DFT results

Compound & Symmetry & Functional & Remark & net magnetization [μB/atom] & experiment \\
\hline
RaHgSe$_2$ & Pmc2$_1$ & r2SCAN+rVV10 & - & 0.00 & - \\
La$_2$CeO$_5$ & Pnma & r2SCAN & - & 0.00 & - \\
ScNiSi & P-62m & r2SCAN & - & 0.00 & - \\
Lu$_3$InO$_6$ & Cmc2$_1$ & r2SCAN & - & 0.00 & - \\
Rb$_2$NiPdF$_6$ & P4/mmm & r2SCAN+U & - & 0.00 & - \\
CsKSe & Imma & PBE & - & 0.00 & - \\
orthorhombic TaLi₂RbO₄ & Ama2 & r2SCAN & - & 0.00 & - \\
Ni$_3$ZnAl$_2$ & P$\bar{3}$m1 & r2SCAN & - & 0.00 & - \\
Cr3FeP4 & P21 & r2SCAN & - & 0.27 & - \\
molybdomenite (lead(II) selenite) & - & PBE & - & 0.00 & - \\
CsFe$_2$Cl$_7$ & I4/mmm & r2SCAN+U+rVV10 & - & 0.00 & - \\
TiMn2Si6 & C222 & PBE & - & 0.00 & - \\
zirconium pentatelluride & Cmcm & r2SCAN+D4 & - & 0.00 & - \\
TaReB & Pmma & PBE & - & 0.00 & - \\
Bi2AlCrO6 & P21/c & r2SCAN+U & - & 0.00 & - \\
magnesium indium selenide & R$\bar{3}$m & r2SCAN & - & 0.00 & - \\
Hf$_5$Ir$_3$ & P6$_3$/mcm & r2SCAN & - & 0.00 & - \\
LiPbLuO$_4$ & Cc & r2SCAN & - & 0.00 & - \\
GdAl$_2$ & P6$_3$/mmc & PBE & - & 2.45 & GdAl2 (C15, Fd-3m): saturation moment per atom 2.32 μB \\
Ba$_2$Co$_3$O$_7$ & P$\bar{4}$2$_1$m & r2SCAN+U & the magnetic order is undecided & 0.00 & - \\
AgMnF6 & P-1 & PBE & - & 0.25 & - \\
CsRbCr$_2$Cl$_6$ & Cc & r2SCAN+rVV10 & - & 0.00 & - \\
Li$_4$SeS$_2$ & Cm & r2SCAN & - & 0.00 & - \\
Sc3Ir5B2 & P4/mbm & r2SCAN & - & 0.00 & - \\